Computed values

RPBE-D3//r2SCAN+rVV10 gives SiMe3Cl adsorbed on GaN(10-10), with one NH2 on each top Ga and one H on each top N (non-dissociative adsorption, θ = 1.01 nm⁻²) (remark: not checked against measurements) an E_ads (negative for stable adsorption) of -0.46 eV.
r2SCAN predicts that an In atom (bonded to 5 O; 3.44 Å from the defect) at interstitial H (charge +1; as a hydroxyl; nearest metals In at 2.5 Å, In at 2.7 Å, In at 2.9 Å, In at 3.2 Å and In at 3.3 Å) in amorphous In-Ga oxide (In:Ga = 3:1) (remark: such values missed their lab check, which had only other elements; a learned potential made the glass) has a QCC C_Q for In-115 of 199 MHz and an electric-field-gradient (EFG) asymmetry η of 0.70.